First-principles data

When the iron gallium silicide FeGaSi (space group F-43m) (in the FeGaGe lattice) is calculated with r2SCAN, the spin polarisation of the electronic states near the Fermi level is -19.90 % and the maximum site-projected spin moment is 1.974 μ_B.
When the strontium cobalt gold phosphide Sr₂CoAuP₂ (space group P-6m2) is calculated with MGGAC (remark: doubtful), the spin polarisation of the electronic states near the Fermi level is -77.78 % and the maximum site-projected spin moment is 1.697 μ_B.
We ran optB88-vdW on the indium chromium oxide InCrO₂ (space group R-3m) (+1% biaxial strain parallel to (11-20)) (remark: doubtful) and found that its spin polarisation of the electronic states near the Fermi level is 64.71 %.
We ran PBEsol on TiAlCo₄ intermetallic (space group F-43m) and found that its spin polarisation of the electronic states near the Fermi level is -28.86 %, its Hill-averaged shear modulus G_H is 103.9 GPa, its aggregate Young's modulus Y (VRH) is 260.7 GPa, its elastic tensor component C11 is 280.1 GPa, its elastic tensor component C12 is 125.3 GPa and its elastic tensor component C44 is 126.6 GPa.
We ran PBEsol on cubic perovskite SrNiO₃ (remark: doubtful) and found that its spin polarisation of the electronic states near the Fermi level is -47.21 %.
When the copper aluminum gallium oxide CuAlGaO₄ (space group Imma) is calculated with r2SCAN, the spin polarisation of the electronic states near the Fermi level is -95.85 % and the maximum site-projected spin moment is 0.704 μ_B.
When Fe₂RuCo₃Ga₆ intermetallic (space group C2/m) is calculated with PBEsol (remark: doubtful: two programs disagree under PBEsol), the spin polarisation of the electronic states near the Fermi level is -7.08 %.
We ran PBEsol on the calcium molybdenum copper nitride Ca₂MoCuN₂ (space group Pmmm) (remark: doubtful: it relaxed to a cell whose proportions differ from the given one's by over 8%) and found that its spin polarisation of the electronic states near the Fermi level is -35.81 %, its Hill-averaged shear modulus G_H is 55.01 GPa, its aggregate Young's modulus Y (VRH) is 139.5 GPa, its direction-averaged Drude plasma frequency is 4.128 eV, its mean ρ_0 × λ over crystal directions is 12.90 10⁻¹⁶ Ω m² and its ν_VRH is 0.268.
We ran r2SCAN on the chromium iron iridium nitride CrFe₅Ir₂N₂ (space group I4/mmm) (remark: doubtful) and found that its spin polarisation of the electronic states near the Fermi level is -53.63 % and its maximum site-projected spin moment is 2.794 μ_B.
When the thallium vanadium fluoride Tl₂VF₆ (space group Fm-3m) (under uniaxial strain of +0.8% in the [111] direction) is calculated with SCAN+rVV10, the spin polarisation of the electronic states near the Fermi level is 100 % and the maximum site-projected spin moment is 1.010 μ_B.
When Mo₂NiGa intermetallic (space group F-43m) (in the Fe₂NiGa lattice) is calculated with HSEsol, the spin polarisation of the electronic states near the Fermi level is 91.30 % and the maximum site-projected spin moment is 0.771 μ_B.
We ran r2SCAN on FeMo5Ge2 (space group P-4m2) and found that its spin polarisation of the electronic states near the Fermi level is 6.46 %, its highest Gamma-point phonon wavenumber of the calculated cell is 282.2 cm^-1, its maximum site-projected spin moment is 2.695 μ_B and its ΔH_mix relative to Fe₃Ge (Pm-3n) and Mo₃Ge (Pm-3n) is 111.0 meV atom⁻¹.